{"compound": "BaSr3Al8", "space_group": "R3m", "method": "r2SCAN", "absorption cross section per unit volume of a small sphere in water from 400 to 700 nm [μm²/μm³]": 18, "absorption cross section per unit volume of a small sphere in water from 700 to 1350 nm [μm²/μm³]": 5.0}
{"compound": "arsenopyrite-type CoSb₂", "method": "r2SCAN", "absorption cross section per unit volume of a small sphere in water from 400 to 700 nm [μm²/μm³]": 6.3, "absorption cross section per unit volume of a small sphere in water from 700 to 1350 nm [μm²/μm³]": 2.2}
{"compound": "La1 O4 Sc2", "space_group": "Cmcm", "method": "r2SCAN", "absorption cross section per unit volume of a small sphere in water from 400 to 700 nm [μm²/μm³]": 8.8, "absorption cross section per unit volume of a small sphere in water from 700 to 1350 nm [μm²/μm³]": 28}
{"compound": "Ba1 Bi2 Ni2", "space_group": "C2/m", "method": "r2SCAN", "absorption cross section per unit volume of a small sphere in water from 400 to 700 nm [μm²/μm³]": 19, "absorption cross section per unit volume of a small sphere in water from 700 to 1350 nm [μm²/μm³]": 8.1}
{"compound": "Ag1 Hg2 Pd3", "space_group": "Cmmm", "method": "r2SCAN", "absorption cross section per unit volume of a small sphere in water from 400 to 700 nm [μm²/μm³]": 23, "absorption cross section per unit volume of a small sphere in water from 700 to 1350 nm [μm²/μm³]": 5.8}
{"compound": "Ir2 Mn1 Ru1", "space_group": "I4/mmm", "method": "r2SCAN", "absorption cross section per unit volume of a small sphere in water from 400 to 700 nm [μm²/μm³]": 7.0, "absorption cross section per unit volume of a small sphere in water from 700 to 1350 nm [μm²/μm³]": 2.5}
{"compound": "Ba3 C3 N3 Ru1", "space_group": "P6₃/m", "method": "r2SCAN", "absorption cross section per unit volume of a small sphere in water from 400 to 700 nm [μm²/μm³]": 9.5, "absorption cross section per unit volume of a small sphere in water from 700 to 1350 nm [μm²/μm³]": 4.1}
{"compound": "As1 Rh1 Sr1", "space_group": "I4₁md", "method": "r2SCAN", "absorption cross section per unit volume of a small sphere in water from 400 to 700 nm [μm²/μm³]": 26, "absorption cross section per unit volume of a small sphere in water from 700 to 1350 nm [μm²/μm³]": 7.5}
{"compound": "Lu3Cu4Si4", "space_group": "Immm", "method": "r2SCAN", "absorption cross section per unit volume of a small sphere in water from 400 to 700 nm [μm²/μm³]": 12, "absorption cross section per unit volume of a small sphere in water from 700 to 1350 nm [μm²/μm³]": 5.2}
{"compound": "B1 Rh2 Zn1", "space_group": "R3m", "method": "r2SCAN", "absorption cross section per unit volume of a small sphere in water from 400 to 700 nm [μm²/μm³]": 18, "absorption cross section per unit volume of a small sphere in water from 700 to 1350 nm [μm²/μm³]": 8.7}
{"compound": "Ru5 Si2 Zn1 Zr2", "space_group": "P4/mbm", "method": "r2SCAN", "absorption cross section per unit volume of a small sphere in water from 400 to 700 nm [μm²/μm³]": 10, "absorption cross section per unit volume of a small sphere in water from 700 to 1350 nm [μm²/μm³]": 3.8}
{"compound": "Ca2 Ga1 Mg3", "space_group": "Cm", "method": "r2SCAN", "absorption cross section per unit volume of a small sphere in water from 400 to 700 nm [μm²/μm³]": 23, "absorption cross section per unit volume of a small sphere in water from 700 to 1350 nm [μm²/μm³]": 3.6}
{"compound": "Ce1 Ir1 Si2", "space_group": "Cmcm", "method": "r2SCAN", "absorption cross section per unit volume of a small sphere in water from 400 to 700 nm [μm²/μm³]": 20, "absorption cross section per unit volume of a small sphere in water from 700 to 1350 nm [μm²/μm³]": 5.3}
{"compound": "Ag2 Cu1 In3 La3", "space_group": "P-62m", "method": "r2SCAN", "absorption cross section per unit volume of a small sphere in water from 400 to 700 nm [μm²/μm³]": 19, "absorption cross section per unit volume of a small sphere in water from 700 to 1350 nm [μm²/μm³]": 4.9}
{"compound": "AgScSnSe4", "space_group": "Imma", "method": "r²SCAN+rVV10", "absorption cross section per unit volume of a small sphere in water from 400 to 700 nm [μm²/μm³]": 7.6, "absorption cross section per unit volume of a small sphere in water from 700 to 1350 nm [μm²/μm³]": 2.2}
{"compound": "Sb4PTe7", "space_group": "P-3m1", "method": "r²SCAN+rVV10", "absorption cross section per unit volume of a small sphere in water from 400 to 700 nm [μm²/μm³]": 6.8, "absorption cross section per unit volume of a small sphere in water from 700 to 1350 nm [μm²/μm³]": 1.7}